| Formula | Symmetry | Case | Functional | Remark | Electron band mass [m0] |
|---|---|---|---|---|---|
| monoclinic thorium tritelluride (ThTe3) | P21/m | two-dimensional structure, 1L | r2SCAN+D3(BJ) | doubtful | 0.27 |
| monoclinic GaIn5Te2Se4 | Cm | two-dimensional structure, N = 2 layers | r2SCAN+rVV10 | - | 0.16 |